Pa3As4 (I-43d), Sb substituting for As, 1 in 16
functional: HSE06
remark: doubtful: it includes the strain energy of another functional's geometry
substitutional energy: 1.29 eV

(001)-oriented tetragonal TiHf₂O₆ surface (P4₂/mnm, #136), film 18.7 angstroms in thickness
functional: HLE17
IP: 6.12 eV

tetragonal GaAuNi₂ (P4/mmm, #123), neutral antisite gold on the nickel sublattice, cell size N_atoms = 32
functional: r2SCAN+rVV10
electronic density of states near the Fermi level (within about 0.4 eV): 0.384 states/eV per atom

(11-20)-oriented hexagonal RuNbGe surface (P-6m2, #187), film 4.2 angstroms in thickness
functional: HSE06
work function φ: 4.61 eV

orthorhombic ZrAuAgK₂S₄ (C222, #21)
functional: HSE06
computed band gap: 2.45 eV

monoclinic Nb₂AlScO₈ (Cm, #8), neutral niobium interstitial, cell size N_atoms = 36
functional: LDA
remark: doubtful: the moment doesn't fit the electron count, so bands are partly filled on this k-mesh
M_tot per cell: 0.604 μ_B
largest on-site spin moment: 0.216 μ_B

(11-20)-oriented trigonal Al₂SrH₂ surface (P-3m1, #164), film 11.3 angstroms in thickness
functional: PET-MAD-S 1.6 (machine-learned potential)
γ_surf: 1.03 J/m2

Mo2W2ReS9Te (Cm)
functional: mBEEF
electronic density of states near the Fermi level (within about 0.4 eV): 0.327 states/eV per atom
spin polarization near E_F: 13.32 %
largest on-site spin moment: 0.506 μ_B

(10-11)-oriented rhombohedral Sn₄Pd₃ surface (R-3m, #166), film 7.3 angstroms in thickness
functional: PBEsol
remark: doubtful
electronic density of states near the Fermi level (within about 0.2 eV): 0.426 states/eV per atom

(001)-oriented tetragonal Ga₂Y₄N surface (I4/mmm, #139), film 14.8 angstroms in thickness
functional: PBEsol
electronic density of states near the Fermi level (within about 0.2 eV): 0.512 states/eV per atom

ZrTi4Pt3Si8 (Pm), Pd substituting for Pt (site 2 of 3), 1 in 6
functional: PBEsol
substitutional energy: 0.12 eV

rhombohedral Ni₃PdSc₄ (R-3m, #166)
functional: optB88-vdW
electronic density of states near the Fermi level (within about 0.4 eV): 0.711 states/eV per atom